Calculated properties

Formula	Space group	System	expt.	Method	Result
In3AsSe3	Cmc21	-	-	r2SCAN+rVV10, averaged at 300 K	⟨mh*⟩ 0.49 m_e
NbSeBr	P6₃mc	-	-	r2SCAN+D4	D_calc 6.14 g/cm^3; E_compound − E_competing phases 45 meV per atom
inverse spinel zinc orthostannate	Imma	-	Zn2SnO4 (Fd-3m): electron mass 0.23 m_e	r2SCAN	DOS effective mass of electrons mde 0.25 m_e; m*e along the lightest axis 0.25 m_e; maximum directional electron effective mass 0.25 m_e; energy of the next band above the CBM at the same k-point, relative to the CBM 3.39 eV; hole density-of-states effective mass 6.26 m_e; minimum eigenvalue of the hole effective-mass tensor 0.79 m_e
sodium orthoniobate	C2	-	-	r2SCAN	formation energy from the elements -2.34 eV per atom
Heusler Rh₂CuSn	Fm3̄m	-	-	r2SCAN	bulk resistivity at room temperature 4.8 μΩ cm
SrCd₂As₂	P3̄m1	temperature: 300, grain: 50	-	r2SCAN	c-axis phonon thermal conductivity κph at room temperature (Boltzmann transport equation, r²SCAN meta-GGA) 2.38 W m-1 K-1; κL/κL,bulk for a grain size of 50 nm (r2SCAN, 300 K) 53 %
MgF2	Pbcn	-	bulk modulus 69 GPa (α-PbO2 type)	r2SCAN	bulk modulus B 102 GPa
Mg7Bi	P-3m1	-	-	r2SCAN	volume 24.2 Å³ per atom
sodium orthoborate	P2₁/c	-	-	PBEsol	ion-clamped dielectric constant 2.51; lowest zone-center optical phonon frequency 70 cm⁻¹; maximum zone-center phonon frequency with LO-TO splitting 1316 cm⁻¹; 1/ε∞ − 1/ε_0 0.269
CaCl2-type calcium bromide	-	temperature: 300	-	Boltzmann equation in PET-MAD, on a structure that the potential relaxed and DFT didn't	mean lattice thermal conductivity κL at room temperature (BTE, machine learning potential) 1.39 W m-1 K-1; phonon thermal conductivity in the direction of highest conductivity at room temperature from Boltzmann transport calculations with an ML potential 1.52 W m-1 K-1; κL along the lowest-κ direction at room temperature (MLIP, BTE) 1.23 W m-1 K-1; κph anisotropy ratio (max/min, 300 K, MLFF + BTE) 1.24; isotopically pure mean κL at room temperature (MLIP, BTE) 1.40 W m-1 K-1; mean frequency-normalised phonon linewidth at room temperature from MLIP-based Boltzmann transport 3.5 %
Al2UO6	P42/mnm	-	-	r2SCAN	total magnetic moment per atom 0.00 μ_B/atom
Ba₂CaLaSb₃	Cc	-	-	r2SCAN+rVV10	r2SCAN BTE mean free path Λ50 at 50% thermal conductivity accumulation at room temperature 16.8 nm; average lattice thermal conductivity κL at room temperature without isotope scattering (Boltzmann transport equation, r2SCAN) 1.13 W m-1 K-1; r2SCAN BTE 4ph share of heat-carrying phonon scattering at room temperature 7 %; κL along the highest-κ direction at room temperature (r2SCAN, BTE) 1.22 W m-1 K-1